## (001) tetragonal strontium tungsten oxide surface, 11.8 Å film
r²SCAN results
mean distance to the nearest neighbour: 1.922 Å
distance between the film's outermost nuclei: 10.80 Å
shortest distance between two atoms: 1.774 Å